compound  symmetry  case  theory  ionization energy [eV]
trigonal Al1 As1 Ga2 P2  P3m1, #156  (11-20)-oriented surface, 5.9 Å film  DFT-PBEsol  5.4
Br3 Cd1 Cl3 Ti1  -  two-dimensional (2D) nanosheet  DFT-PBE  7.3